According to r²SCAN+rVV10, KAsF₆ [R3̄] has a formation energy of -2.65 eV per atom.

At the r2SCAN level, Cs₂OsWO₈ [I4̄2m] (gap: own, wavelength: 589, thickness: 500) shows a calculated height of the onset of absorption above the band gap of 0.03 eV, a calculated Kane energy of the transition across the least direct gap of 0.02 eV, a spread of the onset of absorption between polarisations of 0.01 eV, an absorption coefficient at 589 nm of 11.01 per μm, a limiting solar efficiency of a film 500 nm thick of 19.0 % and a refractive index at 589 nm of 1.67.

At the r²SCAN, of the electrons alone, at long wavelengths level, CsBi₂ClF₆ [Cmcm] shows a birefringence of 0.042 and a refractive index of 1.769.

At the r2SCAN level, Rb₂HgSnS₄ [I4̄2m] shows a net magnetic moment of 0.00 μB per atom.

According to HSE06, Ge2SeBr2 [R-3m] has a calculated least direct gap of 1.51 eV.

According to a learned potential, quasi-harmonic to first order, on a structure that the potential relaxed and DFT didn't, ScCu₄P₂ [P4₂/mnm] has a mean linear thermal expansion at 300 K by a learned potential of 14.7 10⁻⁶/K, a mean linear thermal expansion from 300 to 1000 K by a learned potential of 15.6 10⁻⁶/K, a mean Grüneisen parameter at 300 K by a learned potential of 2.07, a thermal pressure coefficient at 300 K by a learned potential of 5.89 MPa/K, a thermal expansion along a at 300 K by a learned potential of 14.3 10⁻⁶/K and a thermal expansion along b at 300 K by a learned potential of 14.3 10⁻⁶/K.

According to r²SCAN+rVV10, marcasite-type OsSb₂ has a net magnetic moment of 0.00 μB per atom.

At the r2SCAN level, SrPbO3 [Pm-3m] shows a density of 7.53 g/cm³, an energy above competing phases of 127 meV/atom, a cohesive energy of 4.43 eV/atom and a states at Fermi level of 0.07 per eV per atom. Experiment gives SrPbO3 (orthorhombic distorted perovskite, Pnma) a density of 7.79 g/cm³.

According to PBE, TiMo2C [I4/mmm] (wavelength: 450, thickness: 10) has a least plasma energy over polarisations of 3.95 eV, a reflectance at 450 nm of 52 %, a plasmonic quality −ε1/ε2 at 450 nm of 0.00, a lightness L* of 76, a redness a* of 2 and a yellowness b* of -2.

At the HSE06 level, GeAsP [Cmc2₁] shows a calculated band gap of 2.16 eV.

According to PBEsol, rock salt HgPo has a coherence length without defects of 135 nm, a product of λ and the phonons' mean square energy of 38 meV², a spread of the superconducting gap over the Fermi surface of 51 %, a London penetration depth without defects of 41 nm and a logarithmic mean energy of the phonons that couple of 4.1 meV.

At the PBEsol, at 300 K with vibrations level, BaSi8 [R-3m] shows a volume at 300 K with vibrations by PBEsol of 22.16 Å³ per atom.

At the HSE06 level, Li₂TiBr₆ [P3̄1m] shows a calculated least direct gap of 2.27 eV.

According to r2SCAN, NaAlTe₂ [I4̄2d] has a formation energy of -0.84 eV per atom.

At the phonons alone in r²SCAN, at 300 K level, Heusler Au₂ZrIn shows a mean free path of electrons at 300 K in r2SCAN of 6.2 nm.

At the r2SCAN level, NbNi2Si2 [I4/mmm] shows a net magnetic moment of 0.00 μB per atom.